B2GP-PLYP-D3(BJ)//ωB97X-D3(BJ) gives the gas-phase dissociative ionization e⁻ + AlEt3 → AlEt2⁺ + C2H5 + 2 e⁻ (remark: not checked against measurements) a thermochemical threshold at 0 K of 9.18 eV. r²SCAN+rVV10//rev-vdW-DF2 predicts that *SiHCl → *SiCl + *H over Cu(111) (remark: not checked against measurements) has a reaction energy relative to isolated adsorbed species, without coadsorbate interactions of -0.25 eV. ωB97M-V//ωB97X-D3(BJ) predicts that gaseous TaO(NH2) (name: amidooxotantalum) (remark: spin-contaminated) has a triplet energy relative to the singlet (without ZPE) of 0.41 eV. r²SCAN+rVV10 predicts that the reaction Hf-O + NH3 → Hf-NH2 + H-O of one molecule with one Hf-O bond in vitreous HfO2 (before exposure to the molecule, at a single typical 2.04 Å bond, target Hf 6-fold coordinated by O, leaving O 3-fold by Hf at 103° and 140° to the bond) (remark: a learned potential made the glass) has a Bader charge on the attacked Hf atom of 2.66 e and a QTAIM charge of the leaving O atom of -1.30 e. RPBE//rev-vdW-DF2 gives C2H4 on the Si-terminated (111) surface of C54-phase TiSi2 (remark: the same calculation in rev-vdW-DF2 missed its lab check) an energy of adsorption (negative = exothermic) of -0.13 eV and a formation energy w.r.t. CH4(g) + H2(g) of 2.29 eV. binary-encounter-Bethe (BEB) theory on Hartree-Fock orbitals with an ωB97M-V threshold predicts that gaseous InMeI (name: iodo(methyl)indium) (remark: not checked against measurements) has a σ_max (total electron-impact ionization) of 12.7 Å² and an energy of the electron-impact ionisation cross-section maximum of 60 eV. optB88-vdW//r²SCAN+rVV10 gives the reaction N-H* + HfCl4 → N-HfCl3* + HCl on a-Si3N4 slab terminated by NH2 (4.3 nm⁻²) and NH (4.3 nm⁻²) (1.16 nm² supercell) (remark: not checked against measurements; its edge-sharing tetrahedra may be unusually reactive; one patch of a glass that a learned potential made; the slab has a lower form) a reaction energy with the products still adsorbed, referenced to the separated reactants of -1.24 eV, a ΔE, separated reactants → separated products of -0.76 eV and a reaction energy for desorption of the gaseous product of 0.48 eV. DD-PBE0 gives interstitial O2 in amorphous In-Ga-O (In:Ga = 1:1) (at the edge of a void, where it stays an S = 1 O2 molecule at net charge 0, neither O attached to a metal, electron chemical potential at the CBM, O2 gas reservoir) (remark: a learned potential made the glass; not checked against measurements, and a related check on crystals missed; without dispersion; one site in one model) a formation energy in charge state 0 of 1.26 eV, a formation energy in charge state -1 of 0.30 eV and a formation energy in charge state -2 of -0.60 eV. PBEsol predicts that P42/nmc-phase ZrO2 whose cation sites are 9.38% Mn and whose O sites are 4.69% vacant, the vacancies compensating the dopant (σ = 0, single SQS configuration, Zr29Mn3O61) (remark: not checked against measurements; an electronic state is unsure) has a shortest pseudocubic lattice parameter of 5.068 Å, an intermediate axis length of the pseudocubic unit cell of 5.071 Å and a pseudocubic long-axis length of 5.128 Å. RPBE on r²SCAN+rVV10 geometries predicts that a single Pt adatom on suspended graphene with a tetravacancy made by removing one C atom and its three neighbours, each of its 6 edge atoms terminated by one H (remark: not checked against measurements; an electronic state is unsure; leaving the opening costs more) has an Eb for penetration through the sheet, from the landing site of 0.80 eV. HSE06 (partly with r²SCAN force constants) + T-matrix and Boltzmann transport predicts that the Hf_Be defect in wurtzite beryllia (+2 charge state, 1 × 10²⁰ defects per cm³, at 300 K within the relaxation time approximation, excluding scattering by free carriers) (remark: the same calculation in r2SCAN missed its lab check on dopants that give free carriers; the defect's scattering is probably a little low; rough, as a distortion around the defect is nearly unstable) has a frequency below which phonons carry 50% of the heat of 11 THz and a phonon MFP Λ at κ_cum/κL = 50% of 34 nm. transition-state theory on optB88-vdW//r²SCAN+rVV10 predicts that the reaction O-H* + MoCp2H2 → O-MoH2(C5H5)* + CpH (MoCp2H2 = bis(cyclopentadienyl)dihydridomolybdenum) at a full inhibitor layer of aniline (bound by aniline + OH* → C6H6N* + H2O; 4.5 per nm²) on amorphous Al2O3 with 7.2 OH/nm² (A = 1.11 nm², P = 10 Pa) (remark: not checked against measurements; from a constrained structure, not a true saddle; one patch of a glass that a learned potential made; the slab has a lower form; with estimated vibrations) has a log10 of the forward rate constant from the adsorbed state (s⁻¹) at 250 °C of -62.6. HSE06 ΔSCF gives a Si atom (bonded to 3 N at 1.81 to 1.83 Å and 1 Si at 2.44 Å; 1.8 Å from the defect's centre; 1.2 Å into the amorphous Si3N4 from the interface at the N face (000-1) of Al0.25Ga0.75N) at an N vacancy (charge -1; 1.8 Å into the amorphous Si3N4 from the interface at the N face (000-1) of Al0.25Ga0.75N) in a stack of Al0.25Ga0.75N/Si3N4 heterostructure formed on the polar surfaces of Al0.25Ga0.75N (remark: atoms' shifts narrowly missed their lab check; one small model of the interface; the frozen core made Si's shifts 12% too large in test molecules) a ΔEB(Si 2p) referenced to the average line position inside the a-Si3N4 layer without the defect of -0.87 eV. LDA predicts that wurtzite GaN with Zn on 6.25% of the cation sites and compensating vacancies on 2.08% of the N sites (stress-free, one quasi-random Ga45Zn3N47 cell, single domain) (remark: the same calculation in r2SCAN+rVV10 missed its lab check) has a piezo coefficient d33 of 3.0 pm/V, a piezo coefficient d31 of -1.6 pm/V, a piezo coefficient d15 of -3.7 pm/V and a substrate-clamped piezoelectric response d33,f along c of 2.24 pm/V. r²SCAN gives the I2 stacking fault on (0001) in a random wurtzite Ga0.5In0.5N alloy (without segregation) (remark: this method missed its lab check; probably too high, by a chance of its cells) a fault energy per unit area of 79.2 mJ/m². HSE06 on r²SCAN+rVV10 geometries predicts that substitutional Y on the Zr site with a paired O vacancy at the 180° domain boundary on the (010) plane in polar Pca2₁ ZrO2 (tetragonal order retained and polar layers in registry across the DW, defect charge +1, sites (0, 0, 0) and (0.25, -0.25, -0.25) of the nonpolar reference cell, O site coordination 3, 1 pair/54 Å² of DW, DW propagation by intra-tetrahedral O displacement) (remark: not checked against measurements) has a barrier to domain-wall motion in the defect-free reference, same wall area of 0.041 eV. PBE0-D3(BJ)//ωB97X-D3(BJ) predicts that the gas-phase EI fragmentation Ge(O)H2 + e⁻ → [Ge(O)H]⁺ (rearrangement ion) + H + 2e⁻ (remark: not checked against measurements) has a thermochemical threshold at 0 K of 8.44 eV. PBEsol gives polar orthorhombic (Pca21) ZrO2 with Sn on 6.25% of the cation sites and uncompensated vacancies on 1.56% of the O sites (stress-free, one quasi-random Zr30Sn2O63 cell, single domain, axis 1 the long one and 3 along the polarization as counted from fluorite) (remark: not checked against measurements) an e33 piezoelectric coefficient of -1.54 C/m2, an e31 piezoelectric coefficient of -1.86 C/m2, an e32 piezoelectric coefficient of -1.97 C/m2, an e15 piezoelectric coefficient of -0.32 C/m2 and an e24 piezoelectric coefficient of 0.72 C/m2. PBEsol predicts that an ordered alloy formed by replacing 1 out of every 8 Al atoms with C in aluminum nitride in P63mc, no. 186 (wurtzite-type, uncharged Al7CN8 cell in space group P3m1, [0001] tensile loading with all other stresses relaxed to zero) has a σ_true (tension, ε = 1%) of 2.80 GPa, a σ_true (tension, ε = 2.5%) of 7.27 GPa, a σ_true (tension, ε = 5%) of 14.9 GPa, a σ_true (tension, ε = 7.5%) of 22.2 GPa, a σ_true (tension, ε = 8.8%) of 25.2 GPa and a σ_true (tension, ε = 10%) of 27.3 GPa. r²SCAN gives a Zn atom (bonded to 4 O at 1.93 to 1.98 Å) in non-crystalline In–Ga–Zn oxide with [In]:[Ga]:[Zn] = 3:1:2 (quenched structure 6, no defects) (remark: such values missed their lab check; a learned potential made the glass; the sign means little, as η is near 1) a C_Q (e²qQ/h) of ⁶⁷Zn of -20.2 MHz and an asymmetry ηQ of the quadrupole coupling tensor of 0.94. PBEsol predicts that the band of the wag of PH2 bonded to Si (one mode per cell) at the reacting site after the step PH3(g) → PH2* + H* (at the two atoms of one dimer (bare Si and bare Si)) on Si(001)-2×1 surface without adsorbates (cell area 2.4 nm²) (remark: not checked against measurements; the product may have lower forms; rough, from few k-points) has an absolute IR intensity A per cell (E ∥ surface, both directions summed) of 67 km/mol. r²SCAN+rVV10 predicts that a free-standing (110) film of 4 cation layers cut from rutile (P42/mnm) TiO2 (2×1 cell, with 1 H2O taken up on each face per 38 Å² cell) (remark: not checked against measurements; sensitive to the arrangement of H) has a magnitude of the vacuum-level step across the film of 0.01 eV and an ionisation energy change ΔIE from the bare film (bulk band-edge reference, two-face average) of -1.12 eV. r²SCAN + spin-orbit coupling gives NiAs-type IrSb (relaxed using the r2SCAN functional) (remark: the lattice has imaginary phonons at 295 K in one or more functionals) a resistivity–mean free path product for transport along a, constant-λ approximation of 10.2 ×10⁻¹⁶ Ω m², a c-axis ρ₀λ figure of merit in the constant-mean-free-path approximation of 10.0 ×10⁻¹⁶ Ω m² and a resistivity × mean free path (constant MFP, based on direction-averaged conductivity) of 10.2 ×10⁻¹⁶ Ω m². r²SCAN+rVV10 predicts that the polar Pca2₁ phase of ZrO2 with 6.25 cat.% Al and 6.25 cat.% Ta (fully relaxed, one Zr28Al2Ta2O64 SQS, uniform shift-across (SA) switching path through Pbcm, O passing through the cation planes) has an average relative displacement of anions and cations on polarization reversal of 0.772 Å and an average effective charge carried by an anion during switching of -2.02 e. LDA gives P21/c HfO2 doped with 6.25% Ce on cation sites, the dopants filling adjacent cation planes in turn perpendicular to the b axis of the polar phase (variable-cell relaxation to zero stress, Hf30Ce2O64 supercell) (remark: not checked against measurements) an energy referenced to the polar Pca21 structure of -33.9 meV per formula unit. HISS + transition-state theory with r²SCAN prefactors predicts that an interstitial H2 molecule in 2:3:1 amorphous In-Ga-Zn oxide (ratio In:Ga:Zn) (mean over sites beside voids) (remark: a learned potential made the glass; not checked against measurements) has a log10 of the per-second rate of H2 relocation over the lowest barrier, 0 charge state, 100 °C of -1.8, a log10 of the per-second rate of H2 relocation over the lowest barrier, 0 charge state, 250 °C of 2.3 and a log10 of the per-second rate of H2 relocation over the lowest barrier, 0 charge state, 400 °C of 4.6. detailed balance with unit sticking on optB88-vdW//rev-vdW-DF2 predicts that MoO2I on the Si-terminated (110) surface of Mo5Si3 (remark: the same calculation in rev-vdW-DF2 missed its lab check on binding energies) has a log10 of the thermal desorption rate constant k_des in s⁻¹ at 200 °C of -26.9, a log10 of the thermal desorption rate constant k_des in s⁻¹ at 300 °C of -18.9 and a log10 of the thermal desorption rate constant k_des in s⁻¹ at 400 °C of -13.2. r²SCAN+rVV10 predicts that the etch step *NbF2 + *F → NbF3(g) (the Nb is an adatom, and takes F from the terrace) on Nb(110) with 0.8×10¹⁴ cm⁻² F adsorbed on the terrace (1.23 nm² surface cell) (remark: not checked against measurements; the open-shell product is less sure) has a ΔE_rxn including desorption of the products of 4.57 eV and a desorption energy of the gaseous reaction product of 3.94 eV. r²SCAN predicts that a Ga atom (bonded to 5 O at 1.86 to 2.17 Å) in low-density amorphous structure of InGaZnO4 at 4.75 grams per cubic centimetre (quenched structure 7, no defects) (remark: such values missed their lab check; a learned potential made the glass) has a C_Q (e²qQ/h) of ⁷¹Ga of 14.1 MHz and an asymmetry ηQ of the quadrupole coupling tensor of 0.69. In the lab, Cu2Cd (P63/mmc) shows a = 4.96, c = 7.99 Å (MgZn2 type (C14)). r²SCAN predicts that Cu2Cd Laves phase in P63/mmc has an a-axis length of 4.973 Å and a lattice parameter c of 8.0022 Å. PBEsol on r²SCAN geometries predicts that an added Cu atom in a-SiO2 (total charge 0, sample mean over the set of cells) (remark: not checked against measurements; a learned potential made the glass) has an effective migration barrier over 10 Å, measured from the lowest site of 0.46 eV. r²SCAN-D4//ωB97X-D3(BJ) predicts that the gas-phase ion-pair formation e⁻ + WI3 → WI2⁺ + I⁻ + e⁻ (remark: not checked against measurements) has a thermochemical threshold at 0 K of 7.70 eV.